Computed values

Within r²SCAN molecular dynamics, a struck Al lattice atom in aluminum(III) oxide (Al₂O₃) (corundum structure, PKA coordinated by 6 O, 190-atom supercell, T = 0 K, recoil direction about 3° from [000-1] and 61° from the direction to a bonded neighbor, impact parameter 0.2 Å with the Al atom 3.8 Å ahead) (remark: this method missed its lab check in oxides; from the kinematics of one head-on collision with a free atom) is found to have a minimum incident H ion energy to transfer the threshold displacement energy (any surviving defect) of 108 eV, a minimum incident He ion energy to transfer the threshold displacement energy (any surviving defect) of 33.3 eV, a minimum incident B ion energy to transfer the threshold displacement energy (any surviving defect) of 18.4 eV, a minimum incident F ion energy to transfer the threshold displacement energy (any surviving defect) of 15.5 eV, a minimum incident Ar ion energy to transfer the threshold displacement energy (any surviving defect) of 15.6 eV and a minimum incident As ion energy to transfer the threshold displacement energy (any surviving defect) of 19.3 eV. Within r²SCAN molecular dynamics, a struck Hf lattice atom in hafnium(IV) oxide (HfO₂) (m-phase baddeleyite, axes a < b < c, monoclinic angle 99°, bound to 7 O, 192-atom cell, 0 K, struck atom sent about 3° off one of its bonds, opposite to that neighbour, 16° away from pointing at a bonded neighbour, 68° to c, impact parameter 0.6 Å relative to the O atom 2.1 Å in front) (remark: this method missed its lab check in oxides; from the kinematics of one head-on collision with a free atom) is found to have a minimum incident H ion energy to transfer the threshold displacement energy (any surviving defect) of 2640 eV, a minimum incident He ion energy to transfer the threshold displacement energy (any surviving defect) of 688 eV, a minimum incident B ion energy to transfer the threshold displacement energy (any surviving defect) of 274 eV, a minimum incident F ion energy to transfer the threshold displacement energy (any surviving defect) of 170 eV, a minimum incident Ar ion energy to transfer the threshold displacement energy (any surviving defect) of 98.7 eV and a minimum incident As ion energy to transfer the threshold displacement energy (any surviving defect) of 70.8 eV. A struck N lattice atom in boron nitride (BN) (F-43m, cubic) (primary knock-on atom with 4 bonds to boron, 0 K simulation cell of 184 atoms, launched roughly 3° off [110] and 33° from head-on toward a bonded neighbor, launch line passing 0.1 Å from the nitrogen atom 2.5 Å ahead) was studied in r²SCAN molecular dynamics (remark: not checked against measurements; from the kinematics of one head-on collision with a free atom), where its minimum incident H ion energy to transfer the threshold displacement energy (any surviving defect) equals 113 eV, its minimum incident He ion energy to transfer the threshold displacement energy (any surviving defect) equals 41.1 eV, its minimum incident B ion energy to transfer the threshold displacement energy (any surviving defect) equals 28.9 eV, its minimum incident F ion energy to transfer the threshold displacement energy (any surviving defect) equals 29.1 eV, its minimum incident Ar ion energy to transfer the threshold displacement energy (any surviving defect) equals 36.9 eV and its minimum incident As ion energy to transfer the threshold displacement energy (any surviving defect) equals 53.5 eV.